Simulation summary

1. Cu2InPd5 in I4/mmm: r2SCAN bulk elastic modulus 165 GPa
2. CoInY2 in P4/mmm: r2SCAN bulk elastic modulus 68 GPa
3. Ga3NiRh2 in P4/mmm: r2SCAN bulk elastic modulus 198 GPa
4. BaCd4Pt2 in P4_2/mnm: r2SCAN bulk elastic modulus 78 GPa
5. Os2Si2Th in I4/mmm: r2SCAN bulk elastic modulus 191 GPa
6. SSe5Y6 in C2/m: r2SCAN bulk elastic modulus 80 GPa
7. InCrCl6 in C2: r2SCAN+U+rVV10 bulk elastic modulus 20 GPa
8. AuCuTiZr in P4mm: r2SCAN bulk elastic modulus 133 GPa
9. Gd3AlCrS7 in P1: r2SCAN bulk elastic modulus 64 GPa
10. Al2AuTi2 in P4/mbm: r2SCAN bulk elastic modulus 127 GPa
11. Cr2FeO8Sr in C2/m: r2SCAN+U bulk elastic modulus 70 GPa
12. YRhIr in Imma: r2SCAN bulk elastic modulus 191 GPa
13. RuTa2Zr in Immm: r2SCAN bulk elastic modulus 196 GPa
14. GaNTa2 in P6_3/mmc: r2SCAN bulk elastic modulus 234 GPa
15. Mg3Ni2Rh in P-3m1: r2SCAN bulk elastic modulus 109 GPa
16. Er2Mn12P7 in P-6: r2SCAN bulk elastic modulus 89 GPa